First-principles data

Q: What does r2SCAN meta-GGA give for NaNdO2 in I41/amd?
A: The formation energy is -2.89 eV/atom.

Task: estimate the r2SCAN meta-GGA result for B1 Co6 Ta2 in Fm-3m, #225.
Answer: formation energy -0.16 eV/atom

Q: What does PBE0 give for O4 Pb1 Zr1 in P2/c, #13?
A: The formation energy is -2.16 eV/atom.

Q: What does r2SCAN+D4 give for beta-YSF?
A: The formation energy is -3.34 eV/atom.

Q: What does r2SCAN+U give for Co2 Ga1 Li3 O6 in P-3m1, #164?
A: The formation energy is -1.88 eV/atom.

Task: estimate the r2SCAN+rVV10 result for CuPt-ordered Ga0.5Al0.5As.
Answer: formation energy -0.52 eV/atom

Task: estimate the r2SCAN+rVV10 result for O4 Se1 Sr1 in I41/a, #88.
Answer: formation energy -1.91 eV/atom
Measurements on O4 Se1 Sr1 (P21/c) find a formation enthalpy of -1152.7 kJ/mol (single crystal, 298.15 K, derived via ionic enthalpies, possible systematic error, solution calorimetry and solubility).

Task: estimate the r2SCAN+rVV10 result for Te3 Y4 Zn1 in Cmcm, #63.
Answer: formation energy -1.27 eV/atom